compound & functional & remark & log10 of the high-pressure rate constant in s⁻¹ (200 °C) & log10 of the high-pressure rate constant in s⁻¹ (300 °C) & log10 of the high-pressure rate constant in s⁻¹ (400 °C) \\
\hline
gas-phase reaction Ag(OMe) → AgH + HCHO & transition-state theory on PBE0-D3(BJ) & not checked against measurements & 0.9 & 3.1 & 4.6 \\